Calculated properties

At the HSEsol level, monoclinic MgLa2MoO6 [C2/m, monoclinic] shows an average DOS within approximately ±0.4 eV of the Fermi level of 0.003 states/eV per atom and a largest on-site spin moment of 1.161 μ_B.

At the MACE-MPA-0 (machine-learned potential) level, monoclinic FeRuRh8Ni2 [Cm, monoclinic] shows a Voigt–Reuss–Hill shear modulus of 109.0 GPa, a VRH-averaged elastic modulus E of 285.3 GPa, a highest zone-center phonon frequency of the computed cell of 230.5 cm⁻¹, a RuRh4Ni–FeRh4Ni mixing energy (Amm2 endmembers as reference) of 2.267 meV/atom, a ν_VRH of 0.308 and an aggregate compressional wave velocity V_P of 5.918 km/s.